compound; symmetry; case; functional; remark; calculated band gap E_g [eV]
orthorhombic As1 Sc1 Se1; Pnma, No. 62; -; TASK; -; 0.38
Mo1 Si2; -; film, in (001) orientation,, approx. thickness 8 Å, As instead of the outermost Si; DFT (r2SCAN); -; 0.00
monoclinic Ge4 S2 Se1 Te1; Pm, No. 6; -; DFT (PBEsol); -; 0.00
Al; -; film, in (10-11) orientation,, approx. thickness 11 Å, Cu instead of the outermost Al; DFT (r2SCAN); -; 0.00
ZrGa2Al; I-4m2; (100) surface, 3.9 Å film; HISS; -; 0.00
VSnGe; P3212; -; hybrid DFT (HSE06); -; 0.00
HfPdZn4; P4/mmm; (110) surface, 10.6 Å film; DFT (LDA); -; 0.00
rhombohedral ordered MgSe0.25Te0.75 (11-20) surface; R3m, No. 160; t_film = 6.7 Å; HSEsol; -; 3.10
monoclinic Bi1 Cs1 K1 La1 Se4; P2/m, No. 10; -; DFT (PBEsol); -; 1.76
orthorhombic Ir1 V5 (010) surface; Cmmm, No. 65; t_film = 6.2 Å; hybrid DFT (HSE06); -; 0.00
Cs2GeBr6; Fm-3m; (111) surface, 12.3 Å film; hybrid DFT (HSE06); -; 2.36
hexagonal In1 Pt1 U1; P-62m, No. 189; -; hybrid DFT (HSE06); -; 0.00
Tl2O2ClBr; Pmm2; sheet, 1 layer; MS1; -; 1.29
triclinic Ag2 Cd2 Ga2 Se5 Te1; P1, No. 1; -; DFT (PBEsol); doubtful: the gap is so narrow that the bands may be crossed or inverted; 0.07
Al1 Au2; -; film, in (110) orientation,, approx. thickness 8 Å, Mg instead of the outermost Al; HSEsol; -; 0.00
As2 Ba1 Ni1 Ti1; -; film, in (100) orientation,, ca. 12 Å thick; hybrid DFT (HSE06); -; 0.56